Computed values

PtCrSbO6 (P42nm) was studied in r2SCAN+U, where its calculated density equals 7.91 g cm⁻³ and its energy above the convex hull of competing phases equals 0 meV atom⁻¹.